Computed values

Task: estimate the r²SCAN result for Ti2ZnAl (P4/mmm).
Answer: resistivity times mean free path along worst axis 20.6 ×10⁻¹⁶ Ω m² and spin polarisation of current -1 %

Q: What does r²SCAN give for Pd₆SbSn (#123)?
A: The resistivity times mean free path along worst axis is 24.6 ×10⁻¹⁶ Ω m².

Task: estimate the r²SCAN result for Al₃GeLa₂ (#25).
Answer: resistivity times mean free path along worst axis 32.5 ×10⁻¹⁶ Ω m²

Q: What does r²SCAN give for Al₅RhSc₆ (#65)?
A: The resistivity times mean free path along worst axis is 42.2 ×10⁻¹⁶ Ω m².

Task: estimate the r²SCAN result for Au₆SrZn₆ (#71).
Answer: resistivity times mean free path along worst axis 16.3 ×10⁻¹⁶ Ω m²

Q: What does r²SCAN give for Li₁₃Sn₅ (#164)?
A: The resistivity times mean free path along worst axis is 45.3 ×10⁻¹⁶ Ω m².

Task: estimate the r²SCAN result for NbPtRu (#63).
Answer: resistivity times mean free path along worst axis 14.2 ×10⁻¹⁶ Ω m²

Task: estimate the r²SCAN result for In₂Sc₃Ti₃ (#6).
Answer: resistivity times mean free path along worst axis 45.8 ×10⁻¹⁶ Ω m² and spin polarisation of current 30 %

Task: estimate the r²SCAN result for HfIn₇Mg₄ (#164).
Answer: resistivity times mean free path along worst axis 28.9 ×10⁻¹⁶ Ω m²

Task: estimate the r²SCAN result for BiGa₃La₂Pd₄ (#115).
Answer: resistivity times mean free path along worst axis 50.0 ×10⁻¹⁶ Ω m²

Task: estimate the r²SCAN result for CuGa₄La₂Pd₃ (#115).
Answer: resistivity times mean free path along worst axis 24.4 ×10⁻¹⁶ Ω m²

Task: estimate the r²SCAN result for Cu₆Ga₂Zn₃ (#12).
Answer: resistivity times mean free path along worst axis 16.7 ×10⁻¹⁶ Ω m²